First-principles data

| formula | case | method | remark | binding energy with an adjacent iridium vacancy, positive when binding is favorable [eV] |
|---|---|---|---|---|
| Ti_Ir substitutional defect in amorphous Ir45Ta55 | mean over sites | PBEsol on r²SCAN geometries | not checked against measurements; a learned potential made the glass; only 1 site gave a value; sites were chosen for an easy hop of the host's atom | -0.25 |